double perovskite CoFeLa₂O₆ (No. 148) / PET-OMat-S (machine-learned potential) / shear modulus (Hill average): 81.88 GPa / Young's modulus (Hill average): 209.2 GPa / highest zone-centre vibration of the computed cell: 630.2 cm⁻¹ / Poisson's ratio (Hill average): 0.278 / longitudinal speed of sound in a polycrystal: 6.216 km/s / transverse speed of sound in a polycrystal: 3.449 km/s
Cu₂NPZr₆ (No. 12) / DFT-PBEsol / volume: 18 Å³ per atom
CuAuSn (I4/mmm), (100) surface, 4.1 Å film / DFT-HSE06 (remark: doubtful) / density of states within about 0.2 eV of the Fermi level: 0.285 states/eV per atom
Co₂GeMn₂SnTi₂ (No. 115) / DFT-HSE06 / density: 8.418 g/cm³ / mean distance to the nearest neighbour: 2.529 Å / mean distance from Ge to its 8 nearest neighbours: 2.513 Å / mean distance from Sn to its 8 nearest neighbours: 2.579 Å